According to hybrid DFT (HSE06), WHf$_{5}$ [P4/mmm, No. 123] has a compression modulus of 111 GPa. At the DFT-PBEsol level, Zn$_{4}$SeTe$_{3}$ [P4/mmm, No. 123] shows a compression modulus of 66 GPa. At the DFT-PBEsol level, LiGeSb [P63mc] shows a compression modulus of 28 GPa. According to hybrid DFT (HSE06), Ag$_{2}$Ba$_{2}$S$_{3}$O [Fmmm, No. 69] has a compression modulus of 56 GPa. At the hybrid DFT (HSE06) level, Zr$_{4}$Te$_{3}$Se [C2, No. 5] shows a compression modulus of 112 GPa. At the PET-OMat-S (machine-learned potential) level, Mg3Ta2NbN6 [C2/m] shows a compression modulus of 206 GPa. At the AM05 level, RhW$_{3}$ [Pm$\bar{3}$m, No. 221] shows a compression modulus of 323 GPa. According to DFT-PBEsol, NaAsS$_{2}$ [Pm, No. 6] has a compression modulus of 27 GPa.